- InGaZnO4 (amorphous, surface OH: 6.9 nm⁻²), band of the symmetric C-H stretch of CH3 bonded to Sn (2 modes per cell) at the reacting site after the step O-SnMe3* + H2O → O-SnMe2(OH)* + CH4 (earlier: SnMe4 binds at O-H and loses Me as CH4), lateral cell size 1.2 nm²: r2SCAN+rVV10 (remark: not checked against measurements; one small patch, and a learned potential made the glass; the product may have lower forms) infrared intensity (per cell, field normal to the surface) 3.3 km/mol
- Ru(0001) with no preadsorbed species, band of the umbrella of CH3 bonded to N (2 modes per cell) at the reacting site before the step SiMe3* → SiMe2* + Me* (earlier: SiMe3(NMe2) dissociates at its bond to NMe2), lateral cell size 1.0 nm²: r2SCAN+rVV10 (remark: not checked against measurements) infrared intensity (per cell, field normal to the surface) 1.3 km/mol
- hydroxylated α-Al2O3(0001) slab bearing 15.3 bridging OH per square nanometer of surface, band of the O-H stretch of weakly hydrogen-bonded OH bonded to two Al (the 3rd highest in wavenumber of 3 such; one mode per cell) at the reacting site after the step Ru(dmbd)(CO)3 → Ru(dmbd)(CO)2* + CO (dmbd = 2,3-dimethylbutadiene), lateral cell size 1.4 nm²: PBEsol (remark: not checked against measurements; the product may have lower forms) infrared intensity (per cell, field normal to the surface) 200 km/mol
- β-Si3N4(10-10) surface terminated with 4.5 NH2 and 4.5 NH per nm², band of the N-H stretch of NH bonded to two Si (2 modes per cell) at the reacting site before the step N-H* + Hf(NMe2)4 → N-Hf(NMe2)3* + HNMe2, lateral cell size 1.3 nm²: PBEsol (remark: not checked against measurements; rough, from few k-points) infrared intensity (per cell, summed over both in-plane directions) 150 km/mol
- hydroxylated monoclinic HfO2(-111), with 2.3 terminal OH and 2.3 bridging OH per nm², band of the antisymmetric Hf-O stretch of O bonded to three Hf and Mo (mixed with the Hf-O stretch of OH bonded to two Hf; the higher in wavenumber of 2 such; one mode per cell) at the reacting site after the step O-H* + MoF6 → O-MoF5* + HF, 1.3 nm² cell: PBEsol (remark: not checked against measurements; other bonds also changed, which the equation doesn't show; the product may have lower forms; less sure, as it couples to atoms that were held) infrared intensity (per cell, field normal to the surface) 9.6 km/mol
- α-cristobalite SiO2(101) with 4.9 single silanols per nm², band of the bend of OH bonded to Al and Si (one mode per cell) at the reacting site after the step O-SiMe3* + AlCl3 → O-AlCl2* + SiMe3Cl (earlier: SiMe3(NMe2) binds at O-H and loses NMe2 as HNMe2), 1.6 nm² cell: PBEsol (remark: not checked against measurements; the product may have lower forms) infrared intensity (per cell, field normal to the surface) 69 km/mol
- Ir(111) with no preadsorbed species, band of the antisymmetric deformation of CH3 bonded to C (mixed with the bend of CH bonded to two C and Ru; 2 modes per cell) at the reacting site after the step Ru(EtCp)2 → C14H17Ru* + H* (Ru(EtCp)2 dissociates at a C-H bond of an ethyl's CH3), lateral cell size 1.0 nm²: PBEsol (remark: not checked against measurements; the product may have lower forms) infrared intensity (per cell, field normal to the surface) 2.0 km/mol
- Mo(110) with no preadsorbed species, band of the antisymmetric Mo-C stretch of C bonded to three Mo, O and W (the 3rd highest in wavenumber of 3 such; one mode per cell) at the reacting site after the step W(CO)6 → W(CO)5* + CO*, lateral cell size 1.1 nm²: r2SCAN+rVV10 (remark: not checked against measurements; the product may have lower forms) infrared intensity (per cell, field normal to the surface) 0.2 km/mol
- AlN(10-10) with 1 ML NH2 atop surface Al and 1 ML H atop surface N (one per site), band of the twist of NH2 bonded to Al and Hf (mixed with the bend of NH bonded to three Al; one mode per cell) at the reacting site after the step N-H* + N-Hf(NH2)3* → (N)2Hf(NH2)2* + NH3 (earlier: HfCl4 binds at N-H and loses Cl as HCl, then NH3 replaces the grafted group's Cl with NH2, releasing HCl (three times)), lateral cell size 0.9 nm²: r2SCAN+rVV10 (remark: not checked against measurements; the product may have lower forms) infrared intensity (per cell, field normal to the surface) 0.1 km/mol
- Si0.5Ge0.5(100), with OH on each dimer's Si and H on its Ge, on alternate sides of the row, band of the symmetric Hf-Cl stretch of Cl bonded to Hf (one mode per cell) at the reacting site after the step O-H* + HfCl4 → O-HfCl3* + HCl, 1.2 nm² cell: PBEsol (remark: not checked against measurements; one random arrangement of the alloy; the product may have lower forms; rough, from few k-points) infrared intensity (per cell, summed over both in-plane directions) 57 km/mol
- Si(100)-(2×1), with one H on each dimer atom, band of the antisymmetric Al-C stretch of CH3 bonded to Al (one mode per cell) at the reacting site after the step Si-H* + AlMe3 → Si-AlMe2* + CH4, 1.2 nm² cell: PBEsol (remark: not checked against measurements; the product may have lower forms) infrared intensity (per cell, field normal to the surface) 0.6 km/mol
- hydroxylated (0001) surface of hexagonal La2O3 with 10.0 OH groups per square nanometer, band of the bend of OH bonded to Hf and two La (the higher in wavenumber of 2 such; one mode per cell) at the reacting site after the step O-H* + O-HfCl3* → (O)2HfCl2* + HCl (earlier: HfCl4 binds at O-H and loses Cl as HCl), lateral cell size 1.2 nm²: rev-vdW-DF2 (remark: not checked against measurements; one of several forms of this termination; the product may have lower forms) infrared intensity (per cell, field normal to the surface) 50 km/mol
- Ge(100)-(2×1), with one H on each dimer atom, band of the symmetric C-H stretch of CH3 bonded to Si (3 modes per cell) at the reacting site after the step Ge-H* + SiMe3(NMe2) → Ge-SiMe3* + HNMe2, 1.3 nm² cell: r2SCAN+rVV10 (remark: not checked against measurements; the product may have lower forms) infrared intensity (per cell, field normal to the surface) 6.4 km/mol
- hydroxylated (010) β-Ga2O3 (OH coverage: 5.8 nm⁻² terminal, 5.8 nm⁻² bridging), band of the torsion of OH bonded to Ga (mixed with the Ga-O stretch of OH bonded to two Ga; the lower in wavenumber of 2 such; 2 modes per cell), lateral cell size 1.4 nm²: r2SCAN+rVV10 (remark: not checked against measurements; noisy force constants; less sure, as it couples to atoms that were held) infrared intensity (per cell, field normal to the surface) 3.0 km/mol